Calculated properties

r2SCAN + harmonic transition-state theory run on V_O defect in the interface region of a-La2O3 on a-HfO2, 0.5 Å into the amorphous La2O3 from interface 1, total charge +2, reaction: among the atoms of H in the O vacancy + H on a nearby anion, a step that breaks La-O, La-O, La-O, La-O, La-H, Hf-O, Hf-H and O-H and forms La-H, La-O, La-O, La-O, La-H, La-H, O-H, Hf-O and Hf-H (remark: one path at one site in one model; a more direct path may be much lower; may include a change elsewhere in the stack; only H's modes are counted; no tunnelling; not checked against measurements) finished: factor by which the reverse reaction is faster with hydrogen than with deuterium at 125 °C = 2.5, factor by which the reverse reaction is faster with hydrogen than with deuterium at 400 °C = 1.9
r2SCAN+rVV10 run on clean Ag(111) surface after uptake of 10.4 N atoms/nm², 0.86 nm² surface cell (remark: a rebuilt layer, which a real surface needn't reach) finished: mean Bader charge before modification of surface Ag bonded to 2 N of the added atoms = 0.00 e, average Bader charge on surface Ag atoms with 2 added N, after surface modification = 0.37 e, avg. Ag-Ag back bond length, surface before modification, intact bonds, surface Ag with 2 added N = 2.881 angstrom, average backbond length to Ag after the modification for surface Ag bound to 2 of the added N (intact backbonds only) = 2.961 angstrom
B3LYP-D4/C-PCM run on Si-C scission of SiF3-CH2OH by HF2⁻ in water, modelling a low-k film before or after plasma exposure, explicit solvation by 3 further H2O, 1 mol dm⁻³ etchant, by an associative mechanism (remark: this method missed its lab check) finished: free-energy increase ΔG at 25 °C between the two states identified by ωB97M-V as setting the barrier = 123.3 kJ mol⁻¹
PW6B95-D3(BJ)//ωB97X-D3(BJ) run on reactant complex of the gas-phase ligand exchange Cu(iPr-amd) + SiH2Cl2 → CuH + SiHCl2N(C(CH3)(NCH(CH3)2))(CH(CH3)2), singlet; iPr-amd: N,N'-diisopropylacetamidinate (remark: not checked against measurements) finished: ΔH(298 K) relative to separated reactants = -93.5 kJ mol⁻¹
optB88-vdW//rev-vdW-DF2 run on the reaction SiH2Cl2* → SiH2Cl* + Cl* on Si-terminated tetragonal WSi2(112) precovered with 18.5 W per nm², 1.24 nm² cell (remark: the same calculation in rev-vdW-DF2 missed its lab check on clean surfaces' barriers; the layer is metastable; only an estimate, as no saddle converged; further bonds break past the saddle) finished: E_TS − E(gas-phase reactant) = -3.68 eV
DFT-r2SCAN run on host oxygen atom close to the HfO2/Si(001) interface, 0.1 Å into the amorphous HfO2 from interface 2, the lower (001) face of Si against HfO2, total charge +1, reaction: H in a bond of the channel → H on the interface's O (remark: one path at one site in one model; an end point may not be fully relaxed; more than one step, with one saddle converged; the path dips below its end; only H's modes are counted; not checked against measurements) finished: vibrational zero-point term in the forward activation barrier for ¹H = -0.095 eV, ZPE correction to the forward barrier (D) = -0.067 eV, ΔZPE‡_rev (H) = -0.201 eV, zero-point vibrational energy correction to the reverse activation barrier, deuterium isotope = -0.142 eV, ZPE correction to ΔE_rxn with ordinary hydrogen (protium) = 0.107 eV, change in reaction energy due to zero-point energy, deuterated = 0.075 eV
DFT-r2SCAN run on low quartz (silicon(IV) oxide), pair made of a C-on-O substitution and an O vacancy, net spin moment: 1 μB for charge -1, 0 μB for charge -2 (remark: such values missed their lab check) finished: Franck–Condon shift d_FC in charge state -1, from the geometry of charge state -2 = 1.49 eV, HR factor, q = -1, starting at the q = -2 geometry = 29, ħΩ (charge -1, -1/-2 configuration coordinate) = 45 meV, Franck–Condon shift d_FC in charge state -2, from the geometry of charge state -1 = 1.45 eV, HR factor, q = -2, starting at the q = -1 geometry = 27, ħΩ (charge -2, -1/-2 configuration coordinate) = 46 meV
harmonic transition-state theory on RPBE//rev-vdW-DF2 run on dissociation of adsorbed RhF6 into adsorbed RhF5 and F on Zn-precovered Rh(111) (15.9 Zn atoms per nm²), surface cell area 1.01 nm² (remark: it may split as it lands; may be too fast, as any rise to the separated fragments isn't counted; further bonds break past the saddle) finished: log10 of the rate constant of the forward reaction in s⁻¹ at 200 °C = 11.0, log10 of the rate constant of the forward reaction in s⁻¹ at 300 °C = 11.4, log10 of the rate constant of the forward reaction in s⁻¹ at 400 °C = 11.7
transition-state theory with Eckart tunneling on r2SCAN-D4//ωB97X-D3(BJ) run on homogeneous gas-phase protolytic reaction between TaCl3I2 and HI producing TaCl2I3 and HCl (remark: the same calculation in ωB97M-V missed its lab check on rates) finished: log10 rate constant (cm3 molecule-1 s-1, 100 °C, high-P limit) = -17.0, log10 rate constant (cm3 molecule-1 s-1, 200 °C, high-P limit) = -16.3, log10 rate constant (cm3 molecule-1 s-1, 300 °C, high-P limit) = -15.9, log10 rate constant (cm3 molecule-1 s-1, 400 °C, high-P limit) = -15.5
r2SCAN on HSE06 geometries run on m-hafnium(IV) oxide, pair made of a C-on-O substitution and a Lu-on-Hf substitution, net charge 0, electron spin 1/2, host O site with 3 bonds to Hf averaging 2.08 Å, symmetry close to C1 finished: sum of C atomic spin populations = 0.72 electrons, sum of Hf atomic spin populations = 0.07 electrons, sum of Lu atomic spin populations = 0.00 electrons, sum of O atomic spin populations = 0.22 electrons
HSE06 on r2SCAN geometries run on interstitial Rh atom in amorphous hydrogenated silicon nitride, a-SiN:H, containing 20 at.% H, charge state q = 0, arithmetic mean over cells (remark: not checked against measurements; the glass is a bond-switching model; a lower path may be missing; the guest binds to a flaw of the glass in some cells) finished: overall barrier to travel 10 Å from the most stable position = 2.08 eV
HSE06 + one-dimensional multiphonon theory run on sapphire (aluminum(III) oxide), pair made of a C-on-Al substitution and an O vacancy, net spin moment: 0 μB for charge +1, 1 μB for charge 0, metastable defect configuration for charge +1 (remark: it has rearranged away from the named sites; one charge is never the lowest (negative U); such values missed their lab check badly, and real capture can be far faster) finished: direct multiphonon-emission cross section for valence-band hole capture at 300 K, q = 0 = 4.8e-21 cm², direct multiphonon-emission cross section for valence-band hole capture at 150 K, q = 0 = 2.9e-21 cm², direct multiphonon-emission cross section for valence-band hole capture at 450 K, q = 0 = 1.6e-20 cm², direct multiphonon hole capture coefficient at 300 K for the defect in charge state 0 = 3.8e-14 cm³/s, activation energy of the hole capture cross section near 300 K for charge state 0 = 0.05 eV
r2SCAN ΔSCF run on In-Zn-O in the amorphous phase (In:Zn at. ratio 1:5), Zn atom (neighbours O at 1.94, 1.97, 1.97 and 1.99 Å; nearest metal Zn at 2.76 Å; 2.33 Å from the defect) at interstitial H (charge +1; as a hydroxyl; nearest metals Zn at 2.3 Å, Zn at 2.3 Å, Zn at 2.6 Å, Zn at 2.6 Å and Zn at 2.7 Å) (remark: not checked against measurements; a learned potential made the glass; without the cell's charged background, about 0.2 eV higher per unit of positive charge) finished: core-electron binding energy shift ΔCEBE of Zn 2p from the Zn mean in the defect-free film = -0.23 eV
PBEsol ΔSCF on r2SCAN+rVV10 geometries run on AlN(10-10) with coadsorbed NH2 and H, one on each first-layer Al and N atom, respectively, Cl atom (in Cl3Si; bonded to Si; Cl-Si 2.21 Å) of the adsorbed product of the step N-H* + SiCl4 → N-SiCl3* + HCl, adsorbed at a surface density of 1.08 × 10¹⁴ per cm² (remark: its lab check passed, but had no case like this; the product may have lower forms) finished: Cl 2p3/2 core ionization energy (relative to the vacuum level of the surface with no adsorbate, calibrated using one experimental peak) = 202.13 eV
r2SCAN + T-matrix and Boltzmann transport run on diamond-cubic germanium (space group Fd-3m), Te at a substitutional site, charge q = 0, n_def = 1×10²⁰ cm⁻³ (remark: this method missed its lab check; sensitive to a small gap between the defect's levels) finished: mean defect scattering rate of 0.5 THz phonons = 0.075 ns⁻¹, mean defect scattering rate of 1 THz phonons = 1.3 ns⁻¹, mean defect scattering rate of 1.5 THz phonons = 13 ns⁻¹, mean defect scattering rate of 2 THz phonons = 76 ns⁻¹, mean defect scattering rate of 3 THz phonons = 37 ns⁻¹, mean defect scattering rate of 4 THz phonons = 26 ns⁻¹
PBEsol ΔSCF on r2SCAN+rVV10 geometries run on TiN(111) with NH adsorbed at 100% of the lattice positions that the next N atoms would occupy, Hf atom (bonded to 4 O, and to 3 N of the surface) of intact adsorbed Hf(OMe)4, adsorbed at a surface density of 1.08 × 10¹⁴ per cm² (remark: not checked against measurements; an idealized termination; less sure for a transition metal in a compound) finished: core-level Hf 4f7/2 binding-energy shift (relative to Hf bonded to 4 O in gaseous Hf(OMe)4, after adding the adsorbate-free surface's work function) = -3.12 eV